a normal Si-Si bond close to the Si(110)/SiO₂ interface in model 2 (1.9 Å into the Si from interface 2, at a site bonded to 1 O + 3 Si, Fermi level at the VBM of Si) was studied in HSE06 hybrid DFT (remark: one site in one model; not checked against measurements), where its formation energy from the neutral site as built, charge 0 equals 0.00 eV.